Calculations on CsTl2AsCl6 in R-3, #148 with r2SCAN + SOC yield a VB spin splitting of 0.00 meV, a VB spin-splitting coefficient α of 0.00 eV Å, a conduction band spin-splitting energy of 0.00 meV and a conduction-band spin-splitting coefficient α of 0.00 eV Å.